r2SCAN run on HfB2 (hafnium diboride) (space group P6/mmm), Re interstitial migration finished: magnetic moment of Re at the transition state = 0 Bohr magnetons, relaxation volume at the saddle point = 32.3 Å³, shortest Re–B separation in the transition-state geometry = 1.91 Å, shortest Re–Hf separation in the transition-state geometry = 2.35 Å